Computed values

body-centered cubic elemental tantalum, ε_biax = +0.75% in the (001) plane by EAM (force field) → strain energy 1.440 meV/atom, mean in-plane stress σ∥ (positive = tensile) 1.710 GPa